DFT results

Compound, Space group, Theory, Remark, Formation energy referenced to the Cmcm phases of La3NbO7 and Y3NbO7 [meV per atom]
La2YNbO7, Ama2, r2SCAN, doubtful: the cell and its end members may not have kept one structure, -14.13
LaNb2O14Y5, C2/m, MACE-MPA-0 (machine-learned potential), doubtful: the cell and its end members may not have kept one structure, -15.29